MnBi2Ta2O9 in No. 36
functional: PBE+U
formation energy: -2.6 eV atom⁻¹

PuIr3B2 in P6/mmm
functional: MACE-MPA-0 (machine-learned potential)
formation energy: -0.6 eV atom⁻¹

Hf2Co2Ag in P4/mbm
functional: DFT-r2SCAN
formation energy: -0.2 eV atom⁻¹

VTeS in No. 10, ferromagnetic
functional: DFT-r2SCAN
remark: doubtful: it includes the strain energy of another functional's geometry
formation energy: -0.7 eV atom⁻¹

Mg2Hg2ZnSe5 in No. 160
functional: DFT-PBEsol
formation energy: -0.7 eV atom⁻¹

Ni3Si4 in No. 12
functional: DFT-PBEsol
formation energy: -0.5 eV atom⁻¹

RhAsS in No. 31
functional: DFT-PBEsol
formation energy: -0.7 eV atom⁻¹

Mg4Ta2Ni3Pd3 in No. 123
functional: rev-vdW-DF2
formation energy: -0.4 eV atom⁻¹